Simulation summary

tantalum disilicide in P6222, #180, V_Si–S complex, S with 5 Ta and 7 Si neighbors, incl. vacancy formation, μ_S from H2S with H2 released, μ_Si from pure Si
functional: PBEsol on rescaled r²SCAN geometries
remark: not checked against measurements
solution energy (without zero-point energy): 1.05 eV
solution energy (with zero-point energy from r2SCAN): 0.96 eV

Ti2CN in I41/amd, O trapped at a vacancy of Ti, O next to 5 Ti, host C displaced off the lattice sites, including the vacancy's formation, O taken from H2O with release of H2, removed Ti referred to the pure element
functional: RPBE on rescaled r²SCAN geometries
remark: not checked against measurements
solution energy (without zero-point energy): 4.46 eV
solution energy (with zero-point energy from r2SCAN): 4.24 eV